DFT results

## lithium(110) (Im-3m)/Co2AlSi2(11-20) (P-3m1) junction
r²SCAN+rVV10 results
work per unit area to separate the interface into two free surfaces: 2.11 J m-2
shortest film–substrate distance: 2.38 Å
ΔΦ (Li relative to Co2AlSi2): -1.73 eV

## C2/c LiTa3O8(110) on Fm-3m LiI(110)
r²SCAN+rVV10 results
work per unit area to separate the interface into two free surfaces: 0.754 J m-2
shortest film–substrate distance: 1.87 Å
interfacial dipole: 1.40 eV